Computed values

Compound; Space group; Method; Result
MgPt2Cd; #123; r²SCAN; atomic volume 16.2 Å3/atom
K4Na4Ni3Ga4; #164; r2SCAN+rVV10; "crystallographic density D_x 2.38 g cm⁻³; energy relative to competing phases 75 meV/atom; atomization energy per atom 2.46 eV per atom; total DOS at the Fermi energy 0.50 per eV per atom"